Task: estimate the r2SCAN+rVV10 result for a full inhibitor layer of aniline (bound by aniline + NH2* → C6H6N* + NH3) on (001)-oriented monoclinic HfO2 with an aminated surface of 3.8 NH2 bridges and 3.8 OH bridges per nm² (1.06 nm² supercell, coverage of 3.8 molecules/nm²) (remark: the slab has a lower form).
Answer: widest pinhole diameter upon removal of the most weakly adsorbed molecule 4.9 Å, A_vdW/A_surface, with A_vdW the area covered by the molecules' van der Waals spheres 0.88, diameter of the widest gap between adsorbed molecules 0.9 Å and average elevation of the molecules' outermost atoms above the surface 5.1 Å

Q: What does r2SCAN+rVV10 give for a full inhibitor layer of 3-hexyne (bound by hexyne + H* → C6H11*) on Mo native oxide, modeled as a-MoO3 with 4.1 OH/nm² (1.46 nm² supercell, coverage of 2.7 molecules/nm²) (remark: one patch of a glass that a learned potential made)?
A: The widest pinhole diameter upon removal of the most weakly adsorbed molecule is 3.8 Å, the A_vdW/A_surface, with A_vdW the area covered by the molecules' van der Waals spheres is 0.85, the diameter of the widest gap between adsorbed molecules is 2.0 Å and the average elevation of the molecules' outermost atoms above the surface is 3.5 Å.

Task: estimate the r2SCAN+rVV10 result for a full inhibitor layer of benzenethiol (bound by PhSH → C6H5* + S* + ½ H2) on Mo(110) (clean surface) (1.54 nm² supercell, coverage of 2.0 molecules/nm²) (remark: the first product reacted further; this form may be reached only by further steps).
Answer: widest pinhole diameter upon removal of the most weakly adsorbed molecule 4.9 Å, A_vdW/A_surface, with A_vdW the area covered by the molecules' van der Waals spheres 0.83, diameter of the widest gap between adsorbed molecules 2.2 Å and average elevation of the molecules' outermost atoms above the surface 2.9 Å

Q: What does r2SCAN+rVV10 give for a full inhibitor layer of thiophene (bound by thiophene → C4H3S* + ½ H2) on bare TiN(100) (1.78 nm² cell, 3.9 molecules per nm²) (remark: its electronic state is in doubt; this layer may not form)?
A: The widest pinhole diameter upon removal of the most weakly adsorbed molecule is 3.9 Å, the A_vdW/A_surface, with A_vdW the area covered by the molecules' van der Waals spheres is 0.89, the diameter of the widest gap between adsorbed molecules is 2.0 Å and the average elevation of the molecules' outermost atoms above the surface is 5.1 Å.

Q: What does r2SCAN+rVV10 give for a full inhibitor layer of pentanenitrile (bound by BuCN → C5H8N* + ½ H2) on Cu(111) (clean surface) (1.48 nm² supercell, coverage of 6.1 molecules/nm²) (remark: the full layer is unfavourable at 200 °C and 100 Pa; this layer may not form)?
A: The widest pinhole diameter upon removal of the most weakly adsorbed molecule is 1.6 Å, the A_vdW/A_surface, with A_vdW the area covered by the molecules' van der Waals spheres is 1, the diameter of the widest gap between adsorbed molecules is 0.0 Å and the average elevation of the molecules' outermost atoms above the surface is 8.2 Å.

Task: estimate the r2SCAN+rVV10 result for a full inhibitor layer of methoxytrimethylsilane (bound by SiMe3(OMe) + H* → SiC3H9* + CH4O) on amorphous Al2O3 with 7.2 OH/nm² (1.11 nm² supercell, coverage of 2.7 molecules/nm²) (remark: one patch of a glass that a learned potential made; sensitive to the site; the slab has a lower form; this layer may not form).
Answer: widest pinhole diameter upon removal of the most weakly adsorbed molecule 4.6 Å, A_vdW/A_surface, with A_vdW the area covered by the molecules' van der Waals spheres 0.80, diameter of the widest gap between adsorbed molecules 3.7 Å and average elevation of the molecules' outermost atoms above the surface 3.8 Å

Q: What does r2SCAN+rVV10 give for a full inhibitor layer of butanal (bound by butanal + H* → C4H9O*) on hydroxylated monoclinic ZrO2(-111), with 4.5 bridging OH per nm² (1.33 nm² cell, 3.0 molecules per nm²)?
A: The widest pinhole diameter upon removal of the most weakly adsorbed molecule is 4.0 Å, the A_vdW/A_surface, with A_vdW the area covered by the molecules' van der Waals spheres is 0.84, the diameter of the widest gap between adsorbed molecules is 2.4 Å and the average elevation of the molecules' outermost atoms above the surface is 4.2 Å.

Task: estimate the r2SCAN+rVV10 result for a full inhibitor layer of aniline (bound by aniline → C6H6N* + H*) on bare NiSi(010) surface, indexed in Pnma with b as the shortest axis (1.13 nm² supercell, coverage of 2.7 molecules/nm²) (remark: the slab has a lower form).
Answer: widest pinhole diameter upon removal of the most weakly adsorbed molecule 4.8 Å, A_vdW/A_surface, with A_vdW the area covered by the molecules' van der Waals spheres 0.80, diameter of the widest gap between adsorbed molecules 3.3 Å and average elevation of the molecules' outermost atoms above the surface 5.5 Å

Task: estimate the r2SCAN+rVV10 result for a full inhibitor layer of benzoic acid (bound by PhCOOH + OH* → C7H5O2* + H2O) on amorphous SiO2 with 4.1 OH/nm² (1.45 nm² supercell, coverage of 3.4 molecules/nm²) (remark: one patch of a glass that a learned potential made; the slab has a lower form).
Answer: widest pinhole diameter upon removal of the most weakly adsorbed molecule 3.8 Å, A_vdW/A_surface, with A_vdW the area covered by the molecules' van der Waals spheres 0.89, diameter of the widest gap between adsorbed molecules 1.7 Å and average elevation of the molecules' outermost atoms above the surface 4.6 Å

Q: What does r2SCAN+rVV10 give for a full inhibitor layer of 3-hexyne (bound by hexyne + H* → C6H11*) on wurtzite CoO(0001) with 5.7 bridging OH per nm² (a model of cobalt's native oxide) (1.40 nm² cell, 2.8 molecules per nm²) (remark: this layer may not form)?
A: The widest pinhole diameter upon removal of the most weakly adsorbed molecule is 4.4 Å, the A_vdW/A_surface, with A_vdW the area covered by the molecules' van der Waals spheres is 0.89, the diameter of the widest gap between adsorbed molecules is 1.8 Å and the average elevation of the molecules' outermost atoms above the surface is 4.0 Å.

Task: estimate the r2SCAN+rVV10 result for a full inhibitor layer of trimethoxy(propyl)silane (bound by Si(nPr)(OMe)3 + H* → SiC5H13O2* + CH4O) on amorphous Ta2O5 with 4.7 OH/nm² (1.27 nm² supercell, coverage of 1.6 molecules/nm²) (remark: one patch of a glass that a learned potential made; the slab has a lower form).
Answer: widest pinhole diameter upon removal of the most weakly adsorbed molecule 7.3 Å, A_vdW/A_surface, with A_vdW the area covered by the molecules' van der Waals spheres 0.65, diameter of the widest gap between adsorbed molecules 4.7 Å and average elevation of the molecules' outermost atoms above the surface 3.6 Å

Q: What does r2SCAN+rVV10 give for a full inhibitor layer of butanethiol (bound by BuSH + OH* → C4H9S* + H2O) on amorphous WO3, OH coverage 4.1 nm⁻² (native WOx model) (1.46 nm² supercell, coverage of 4.1 molecules/nm²) (remark: one patch of a glass that a learned potential made; the full layer is unfavourable at 200 °C and 100 Pa; this layer may not form)?
A: The widest pinhole diameter upon removal of the most weakly adsorbed molecule is 4.8 Å, the A_vdW/A_surface, with A_vdW the area covered by the molecules' van der Waals spheres is 0.91, the diameter of the widest gap between adsorbed molecules is 2.0 Å and the average elevation of the molecules' outermost atoms above the surface is 4.6 Å.

Q: What does r2SCAN+rVV10 give for a full inhibitor layer of 1-hexene (bound by BuCHCH2 → C6H11* + ½ H2) on W(110) (clean surface) (1.48 nm² supercell, coverage of 3.4 molecules/nm²)?
A: The widest pinhole diameter upon removal of the most weakly adsorbed molecule is 3.0 Å, the A_vdW/A_surface, with A_vdW the area covered by the molecules' van der Waals spheres is 0.97, the diameter of the widest gap between adsorbed molecules is 0.7 Å and the average elevation of the molecules' outermost atoms above the surface is 6.2 Å.

Task: estimate the r2SCAN+rVV10 result for a full inhibitor layer of pyrrole (bound by pyrrole → C4H4N* + H*, opening a bond of the surface) on amorphous Si3N4 with 4.3×10¹⁴ cm⁻² NH2 and 4.3×10¹⁴ cm⁻² NH (1.16 nm² supercell, coverage of 1.7 molecules/nm²) (remark: one more molecule would fit; one patch of a glass that a learned potential made; sensitive to the site; the slab has a lower form; this layer may not form).
Answer: widest pinhole diameter upon removal of the most weakly adsorbed molecule 8.5 Å, A_vdW/A_surface, with A_vdW the area covered by the molecules' van der Waals spheres 0.40, diameter of the widest gap between adsorbed molecules 6.9 Å and average elevation of the molecules' outermost atoms above the surface 3.8 Å

Task: estimate the r2SCAN+rVV10 result for a full inhibitor layer of (dimethylamino)trimethylsilane (bound by SiMe3(NMe2) + H* → SiC3H9* + C2H7N) on amorphous TiO2 with 4.1 OH per nm² (1.46 nm² cell, 3.4 molecules per nm²) (remark: one patch of a glass that a learned potential made).
Answer: widest pinhole diameter upon removal of the most weakly adsorbed molecule 3.0 Å, A_vdW/A_surface, with A_vdW the area covered by the molecules' van der Waals spheres 0.91, diameter of the widest gap between adsorbed molecules 1.5 Å and average elevation of the molecules' outermost atoms above the surface 3.5 Å

Task: estimate the r2SCAN+rVV10 result for a full inhibitor layer of bis(dimethylamino)dimethylsilane (bound by SiMe2(NMe2)2 → SiC4H12N* + C2H6N*) on bare C54-TiSi2(001) (1.57 nm² cell, 1.3 molecules per nm²) (remark: the slab has a lower form).
Answer: widest pinhole diameter upon removal of the most weakly adsorbed molecule 6.6 Å, A_vdW/A_surface, with A_vdW the area covered by the molecules' van der Waals spheres 0.80, diameter of the widest gap between adsorbed molecules 2.4 Å and average elevation of the molecules' outermost atoms above the surface 4.4 Å

Q: What does r2SCAN+rVV10 give for a full inhibitor layer of trimethoxy(propyl)silane (bound by Si(nPr)(OMe)3 → SiC6H15O3* + ½ H2) on Ru(0001) (clean surface) (1.57 nm² supercell, coverage of 1.9 molecules/nm²)?
A: The widest pinhole diameter upon removal of the most weakly adsorbed molecule is 5.5 Å, the A_vdW/A_surface, with A_vdW the area covered by the molecules' van der Waals spheres is 0.91, the diameter of the widest gap between adsorbed molecules is 1.5 Å and the average elevation of the molecules' outermost atoms above the surface is 6.3 Å.

Q: What does r2SCAN+rVV10 give for a full inhibitor layer of (dimethylamino)trimethylsilane (bound by SiMe3(NMe2) + H* → SiC3H9* + C2H7N) on hydroxylated rutile SnO2(110), with 4.7 terminal OH and 4.7 bridging OH per nm² (1.29 nm² supercell, coverage of 2.3 molecules/nm²) (remark: this layer may not form)?
A: The widest pinhole diameter upon removal of the most weakly adsorbed molecule is 6.4 Å, the A_vdW/A_surface, with A_vdW the area covered by the molecules' van der Waals spheres is 0.76, the diameter of the widest gap between adsorbed molecules is 1.6 Å and the average elevation of the molecules' outermost atoms above the surface is 3.5 Å.

Q: What does r2SCAN+rVV10 give for a full inhibitor layer of butanal (bound by butanal + H* → C4H9O*) on dimerized Si(100)-(2×1) surface saturated with one H atom per dimer atom (1.18 nm² supercell, coverage of 6.8 molecules/nm²) (remark: this layer may not form)?
A: The widest pinhole diameter upon removal of the most weakly adsorbed molecule is 2.0 Å, the A_vdW/A_surface, with A_vdW the area covered by the molecules' van der Waals spheres is 1, the diameter of the widest gap between adsorbed molecules is 0.0 Å and the average elevation of the molecules' outermost atoms above the surface is 7.0 Å.